a slab model of the orthorhombic Pca21 HfO2 (011) surface (free-standing, 8 cation layers) (c-axis polarization, 3 NH3 added to each side of the slab, in-plane cell area 37 Å²) was studied in one-shot HSE06 on r2SCAN+rVV10 orbitals and geometries (remark: not checked against measurements; some molecules are loosely bound and turn easily; sensitive to the arrangement of H; the k-mesh can miss a band edge), where its EA (bulk band edge, positive polar face) equals -0.83 eV and its electron affinity of the P− face measured from the bulk E_C equals 0.35 eV.
An O atom (bonded to 1 In and 3 Zn at 2.01 to 2.30 Å) in amorphous InGaZnO4 (defect-free, quenched sample 7) was studied in LAK on r2SCAN geometries (remark: such values missed their lab check; a learned potential made the glass), where its C_Q (e²qQ/h) of ¹⁷O equals 2.73 MHz.
Within LC-ωPBE-D3(BJ)/SMD//B3LYP-D4, Si–N bond cleavage in Si(OH)3-NHSiH3 (a silicon nitride cluster model) by HF2⁻ with NH4⁺ in aqueous solution (associative mechanism, 3 additional explicit waters, preformed etchant complex at 1 mol/L) (remark: this method missed its lab check; in ωB97M-V/SMD it lies below a neighboring minimum, so is no barrier from that side) is found to have a ΔG(TS3, Si–N cleavage) vs. separated reactants at 25 °C of 2.3 kJ mol⁻¹.
an extra Ni atom in hydrogenated amorphous silicon nitride (SiN:H) with 20% H (charge +1, mean over cells) was studied in HSE06 on r2SCAN geometries (remark: not checked against measurements; the glass is a bond-switching model), where its effective migration barrier over 10 Å, measured from the lowest site equals 1.49 eV.
Within r2SCAN-D4//ωB97X-D3(BJ), the pre-reaction complex of the gas-phase ligand exchange MoO2Br2 + Zn(C2H5)2 → MoO2(C2H5)Br + Zn(C2H5)Br (calculated as a singlet) (remark: not checked against measurements) is found to have a relative enthalpy ΔH at 298 K (isolated reactants taken as zero) of -24.7 kJ mol⁻¹.
An In atom (bonded to 5 O at 2.11 to 2.23 Å) in a-In–Ga–Zn–O with cation ratio In:Ga:Zn = 10:1:1 (defect-free quenched configuration #1) was studied in LAK on r2SCAN geometries (remark: such values missed their lab check, which had only other elements; a learned potential made the glass), where its QCC C_Q for In-115 equals 177 MHz.
Within PBEsol ΔSCF on r2SCAN+rVV10 geometries, a C atom (in C2H4O2; bonded to 3 H and C) of reacted acetic acid (inserted into a surface Si-Si bond) on hydrogen-passivated Si(100)-2×1 surface with a single H on every dimer atom (adsorbate coverage of 0.85 per nm²) (remark: other products may be lower) is found to have a C 1s BE (vs. E_vac of the adsorbate-free surface, one-point calibration to experiment) of 289.69 eV.
Within optB88-vdW//rev-vdW-DF2, adsorbed Al(CH3)3 on Al/Co-terminated CoAl(110) (remark: the same calculation in rev-vdW-DF2 missed its lab check; some starts fell apart, so it may be short-lived) is found to have an adsorption energy E_ads (negative = bound) of -1.21 eV and a formation energy relative to Al(s), CH4(g) and H2(g) of 0.61 eV.
Within HSE06 (partly with r2SCAN force constants) + T-matrix and Boltzmann transport, a P-for-B substitution in boron nitride (BN) [F-43m] (q = +2, n_def = 1 × 10²⁰ cm⁻³, no scattering by free carriers) (remark: the same calculation in r2SCAN missed its lab check on dopants that give free carriers; the defect's scattering is probably a little low) is found to have a lattice thermal conductivity κ_L at 200 K of 1090 W/m-K, a lattice thermal conductivity κ_L at 400 K of 415 W/m-K and a lattice thermal conductivity κ_L at 600 K of 318 W/m-K.
a single N-for-Ta substitution 1.2 Å under the terminating Si plane of TaSi2(10-12) (relaxed N position: off-site) was studied in BEEF-vdW on rescaled rev-vdW-DF2 geometries (remark: the same calculation in rev-vdW-DF2 missed its lab check on pure metals), where its reaction energy of N-for-Ta substitution by NH3 gas, with 3/2 H2(g) and solid Ta as by-products equals 3.40 eV and its impurity segregation energy, E(this site) − E(same site type 4.2 Å deep) equals -1.75 eV.
A Zr-for-Nb substitution in ferroelectric LN [R3c] was studied in r2SCAN with HSE06 band edges (remark: a further charge may be stable; this method missed its lab check), where its highest stable charge state equals 3 e and its lowest stable net charge equals -1 e.
Within r2SCAN-D4//ωB97X-D3(BJ), the gas-phase dissociative electron attachment e⁻ + Si(NH2)(OMe) → Si(OMe)⁻ + NH2 (remark: not checked against measurements) is found to have a thermodynamic threshold (T = 0 K) of 3.62 eV.